Computed values

formula & symmetry & method & remark & calculated band-gap energy [eV] \\
\hline
Br6 In2 Th1 & C2/c & HSE06 & - & 3.5 \\
Be1 Gd1 Rb1 S3 & Cmcm & r2SCAN+rVV10 & - & 3.0 \\
Ce1 S3 Sc1 & Pnma & HSE06 & - & 2.8 \\
Cs6H2ClF3 & C2/m & r2SCAN+rVV10 & - & 3.7 \\
La6OsO12 & R-3 & HSE06 & - & 1.5 \\
RaAl2Se4 & I422 & HSE06 & - & 4.1 \\
Ag1 Cl6 Cu1 Mn1 & P-31c & HSE06 & - & 0.1 \\
Ga1 Pd2 Sn1 Sr1 & P4/nmm & r2SCAN & - & 0.0 \\
K1 Mn1 Te3 V1 & P2$_{1}$/m & HSE06 & - & 0.3 \\
MgZrIr & Pnma & r2SCAN & - & 0.0 \\
O9 Se3 Sr2 Zn1 & P-1 & HSE06 & - & 5.4 \\
Co1 Cu1 F7 & Imma & HSE06 & - & 2.4 \\
Bi1 F1 K4 & Cmcm & HSE06 & - & 0.7 \\
C$_{19}$H$_{14}$N$_{2}$O$_{3}$ & P-1 & HSE06 & - & 3.7 \\
CsRbB2Cl8 & P-3 & HSE06 & - & 7.3 \\
Ag1 Br6 Mn1 Tl2 & C2/m & HSE06 & - & 0.0 \\
quadruple perovskite Cu$_3$Mn$_4$O$_{12}$Pr & - & HSE06 & 4f levels left out & 0.0 \\
Hf2PdSi2 & C2/m & HSE06 & - & 0.0 \\
Cl5 Cs1 Cu1 Rb2 & Ibam & HSE06 & - & 2.3 \\
As1 Si3 Te3 Y8 & R-3m & r2SCAN+rVV10 & - & 0.0 \\
Ba2 H4 Ni1 & C2/c & HSE06 & - & 1.3 \\
Br2 Cl1 U1 & Cmcm & HSE06 & - & 1.8 \\
Ge1 Sn3 Te4 & R3m & GW (G₀W₀@HSE06) & - & 0.4 \\
As2 Ca1 Ni2 Zr1 & P6$_{3}$/mmc & r2SCAN & - & 0.0 \\